DFT results

With rev-vdW-DF2, we obtain for dissociation of adsorbed Ti(CH3)Cl2 into adsorbed Ti(CH3)Cl and an adsorbed Cl atom on Al-terminated γ-TiAl(110) (remark: this method puts whole depositions too far uphill) a reaction energy (each species adsorbed separately) of 0.36 eV.

Calculations on BHCl(ads) → BH(ads) + Cl(ads) on the Cu(111) surface with rev-vdW-DF2 (remark: not checked against measurements) yield a reaction energy (each species adsorbed separately) of 0.04 eV.

With rev-vdW-DF2, we obtain for the reaction MoO2Br2* + Si* → MoO2Br* + SiBr* on Si-terminated hexagonal MoSi2(10-11) (remark: this method puts whole depositions too far uphill) a reaction energy (each species adsorbed separately) of -0.26 eV.

With HSE06-D3(BJ)//r2SCAN+rVV10, we obtain for the reaction N-H* + Si2Cl6 → N-Si(SiCl3)Cl2* + HCl (first ligand exchange; SiCl3 = trichlorosilyl) on β-Si3N4(0001) substrate with reactive-site densities of 6.0 NH2/nm² and 6.0 NH/nm² (1.50 nm² supercell) (remark: not checked against measurements; other bonds change too) a reaction energy (from the separated reactants to the separated products) of -0.55 eV, a reaction energy (from the separated reactants to the adsorbed products, before desorption) of -1.52 eV and a desorption energy of the gaseous product of 0.96 eV.

Calculations on the reaction CH3C(O)2CC(CH2)O* → CH3C(O)O* + CH2C(C)O* on Mo(111) with optB88-vdW//rev-vdW-DF2 (remark: not checked against measurements) yield a reaction energy (each species adsorbed separately) of -0.65 eV.

Calculations on the reaction O-H* + AlCl3 → O-AlCl2* + HCl (first ligand exchange) on hydroxylated wz-ZnO(0001) with 5.6 bridging OH per nm² (1.08 nm² supercell) with HSE06-D3(BJ)//r2SCAN+rVV10 (remark: not checked against measurements; the polar slab has an unscreened field) yield a reaction energy (from the separated reactants to the separated products) of -2.40 eV, a reaction energy (from the separated reactants to the separated products, at the best site found) of -2.44 eV, a reaction energy (from the separated reactants to the adsorbed products, before desorption) of -2.90 eV and a desorption energy of the gaseous product of 0.50 eV.

With rev-vdW-DF2 on r2SCAN+rVV10 geometries, we obtain for the reaction Si-H + HBr → Si-Br + H2 of one molecule with one Si-H bond in hydrogenated amorphous silicon carbonitride (SiCN:H) with 39% H (modelled as Si36N22C28H54) (at one 1.47 Å bond picked as typical, with the attacked Si bonded to 1 H and 3 N, and the leaving H to 1 Si) (remark: the same calculation in r2SCAN+rVV10 missed its lab check on reaction energies; the glass is a bond-switching model) a reaction energy (from the free gas and the empty glass, with the by-product removed to the gas, negative if favourable) of -0.50 eV.

Calculations on SiHCH2CHCH2(ads) → SiCH2CHCH2(ads) + H(ads) on Si-terminated RhSi(011) (MnP type, axes b < a < c) with optB88-vdW//rev-vdW-DF2 (remark: not checked against measurements) yield a reaction energy (each species adsorbed separately) of 0.08 eV.

Calculations on the reaction [C2H5O]* + HfCp2Me2 → Me* + [C2H5O]Hf(C5H5)2Me (HfCp2Me2 = bis(cyclopentadienyl)dimethylhafnium) at a full inhibitor layer of ethanol (bound by EtOH → C2H5O* + ½ H2; 6.7 per nm²), less one molecule per cell, on bare tungsten(110) (surface cell area 1.48 nm²) with r2SCAN+rVV10 (remark: not checked against measurements; the reference layer relaxed to a lower form) yield a reaction energy (from the separated reactants to the adsorbed products) of -0.88 eV.

With PBE0-D3(BJ) on r2SCAN+rVV10 geometries, we obtain for the reaction Si-Si + HF → Si-F + H-Si of one molecule with one Si-Si bond in silicon-rich amorphous SiN:H network in which H makes up 13% of the atoms (Si52N56H16 cell) (single reaction site chosen for low ETS, 2.6 Å bond, first shell of attacked Si: 2 N and 2 Si, of leaving Si: 1 N and 3 Si, θ at the leaving atom = 109°, 112° and 126° relative to the bond) (remark: the same calculation in r2SCAN+rVV10 missed its lab check on reaction energies; the glass is a bond-switching model) a reaction energy (from the free gas and the empty glass, negative if favourable) of -1.59 eV.

With optB88-vdW//rev-vdW-DF2, we obtain for the reaction Co(Cp)* → Co(cyclo[CCHCHCHCH])* + H* on Co/Si-terminated CoSi(100) precovered with 13.7 Si per nm² (supercell area of 1.17 nm²) (remark: this method puts whole depositions too far uphill; the surface itself rearranges; the layer rearranges into a higher form than its reference, and a lower one may exist) a reaction energy (each species adsorbed separately) of -0.34 eV.

With r2SCAN+rVV10, we obtain for the reaction O-H* + WF6 → O-WF5* + HF (first ligand exchange) on amorphous InGaZnO4 with 6.9×10¹⁴ OH/cm² (1.16 nm² supercell) (remark: not checked against measurements; one patch of a glass that a learned potential made) a reaction energy (from the separated reactants to the separated products, at the best site found) of -1.19 eV.